Simulation summary

a-Ta2O5 (4.7 OH/nm²), reaction MoF6 → MoF5* + F* (with one of the surface's O pulled off it and onto the Mo in the product's settled form), A = 1.27 nm², P = 10 Pa by transition-state theory on HSE06-D3(BJ)//r²SCAN+rVV10 (remark: r2SCAN+rVV10 missed its lab check on sticking probabilities; includes a surface proton's move; one patch of a glass that a learned potential made; the product can fall back, so it assumes a further step that takes 1 s; the slab has a lower form; with estimated vibrations) -> log10 of the net turnover frequency in s⁻¹ at 150 °C, neglecting competing reactions 4.2, log10 of the net turnover frequency in s⁻¹ at 250 °C, neglecting competing reactions 4.1, log10 of the net turnover frequency in s⁻¹ at 350 °C, neglecting competing reactions 2.5, log10 of the net turnover frequency in s⁻¹ at 450 °C, neglecting competing reactions 0.2
bare molybdenum(110), reaction Mo(CO)6 → Mo(CO)5* + CO*, A = 1.12 nm², P = 10 Pa by transition-state theory on r²SCAN+rVV10 (remark: this method missed its lab check on sticking probabilities; a higher saddle may lie on the way; the adsorbed molecule has a nearly broken bond) -> log10 of the net turnover frequency in s⁻¹ at 150 °C, neglecting competing reactions 4.2, log10 of the net turnover frequency in s⁻¹ at 250 °C, neglecting competing reactions 4.1, log10 of the net turnover frequency in s⁻¹ at 350 °C, neglecting competing reactions 4.1, log10 of the net turnover frequency in s⁻¹ at 450 °C, neglecting competing reactions 4.0
a-SiO2 (4.1 OH/nm²), reaction O-H* + SiMe2(nOct)(NMe2) → O-SiMe2(nOct)* + HNMe2 (SiMe2(nOct)(NMe2) = (dimethylamino)dimethyl(octyl)silane), A = 2.90 nm², P = 10 Pa by transition-state theory on ωB97M-V//r²SCAN+rVV10 (remark: r2SCAN+rVV10 missed its lab check on sticking probabilities; a lower path may exist; crowded by its periodic images; no saddle was found; one patch of a glass that a learned potential made; the slab has a lower form) -> log10 of the net turnover frequency in s⁻¹ at 150 °C, neglecting competing reactions 3.1, log10 of the net turnover frequency in s⁻¹ at 250 °C, neglecting competing reactions 1.9, log10 of the net turnover frequency in s⁻¹ at 350 °C, neglecting competing reactions 1.0, log10 of the net turnover frequency in s⁻¹ at 450 °C, neglecting competing reactions 0.4
amorphous Si3N4 surface with 4.3 NH2 nm⁻² and 4.3 NH nm⁻², reaction [C5HF6O2]* + Hf(NMe2)4 → NMe2* + [C5HF6O2]Hf(NMe2)3 (Hf(NMe2)4 = tetrakis(dimethylamido)hafnium) at a full inhibitor layer of hexafluoroacetylacetone (enol) (bound by Hhfac + NH2* → C5HO2F6* + NH3; 1.7 per nm²), A = 1.16 nm², P = 10 Pa by transition-state theory on rev-vdW-DF2//r²SCAN+rVV10 (remark: not checked against measurements; its edge-sharing tetrahedra may be unusually reactive; one patch of a glass that a learned potential made; the slab has a lower form; with estimated vibrations) -> log10 of the net turnover frequency in s⁻¹ at 150 °C, neglecting competing reactions -26.3, log10 of the net turnover frequency in s⁻¹ at 250 °C, neglecting competing reactions -22.6, log10 of the net turnover frequency in s⁻¹ at 350 °C, neglecting competing reactions -20.0
amorphous MoO3 with an OH density of 4.1 nm⁻², as a model of native Mo oxide, reaction O-H* + HfCp(NMe2)3 → O-Hf(C5H5)(NMe2)2* + HNMe2 (HfCp(NMe2)3 = (cyclopentadienyl)tris(dimethylamido)hafnium), A = 1.46 nm², P = 10 Pa by transition-state theory on optB88-vdW//r²SCAN+rVV10 (remark: r2SCAN+rVV10 missed its lab check on sticking probabilities; an electron probably moves on adsorption; an upper limit; its electronic state is in doubt; no saddle was found; one patch of a glass that a learned potential made) -> log10 of the net turnover frequency in s⁻¹ at 150 °C, neglecting competing reactions 4.1, log10 of the net turnover frequency in s⁻¹ at 250 °C, neglecting competing reactions 4.1, log10 of the net turnover frequency in s⁻¹ at 350 °C, neglecting competing reactions 4.0, log10 of the net turnover frequency in s⁻¹ at 450 °C, neglecting competing reactions 4.0
bare Ru(0001), reaction Ru(chd)(CO)3 → Ru(chd)(CO)3* (between the inhibitors; Ru(chd)(CO)3 = tricarbonyl(1,3-cyclohexadiene)ruthenium) at a full inhibitor layer of (dimethylamino)trimethylsilane (bound by SiMe3(NMe2) → SiC5H14N* + ½ H2; 1.9 per nm²), 1.57 nm² cell, gas at 10 Pa by transition-state theory on rev-vdW-DF2//r²SCAN+rVV10 (remark: not checked against measurements; from a constrained structure, not a true saddle; the inhibitors move aside, over an unknown barrier; the top may be a constrained point on the way into the layer; with estimated vibrations) -> log10 of the net turnover frequency in s⁻¹ at 150 °C, neglecting competing reactions 0.0, log10 of the net turnover frequency in s⁻¹ at 250 °C, neglecting competing reactions -0.4, log10 of the net turnover frequency in s⁻¹ at 350 °C, neglecting competing reactions -0.6
H-terminated Si(100)-(2×1), one H per surface dimer atom, reaction Si-H* + SiH3Cl → Si-SiH3* + HCl, A = 1.18 nm², P = 10 Pa by transition-state theory on optB88-vdW//r²SCAN+rVV10 (remark: r2SCAN+rVV10 missed its lab check on sticking probabilities; with estimated vibrations) -> log10 of the net turnover frequency in s⁻¹ at 150 °C, neglecting competing reactions -15.6, log10 of the net turnover frequency in s⁻¹ at 250 °C, neglecting competing reactions -12.3, log10 of the net turnover frequency in s⁻¹ at 350 °C, neglecting competing reactions -10.0, log10 of the net turnover frequency in s⁻¹ at 450 °C, neglecting competing reactions -8.4
hydroxylated m-ZrO2(-111) with 4.5 bridging OH/nm², reaction [C6H5N]H* + HfCl4 → [C6H5N]HfCl3* + HCl at a full inhibitor layer of aniline (bound by aniline + OH* → C6H6N* + H2O; 2.3 per nm²), A = 1.33 nm², P = 10 Pa by transition-state theory on HSE06-D3(BJ)//r²SCAN+rVV10 (remark: not checked against measurements; a higher saddle may lie on the way; from a constrained structure, not a true saddle; the true top may be higher; with estimated vibrations) -> log10 of the net turnover frequency in s⁻¹ at 150 °C, neglecting competing reactions -0.4, log10 of the net turnover frequency in s⁻¹ at 250 °C, neglecting competing reactions 2.1, log10 of the net turnover frequency in s⁻¹ at 350 °C, neglecting competing reactions 3.7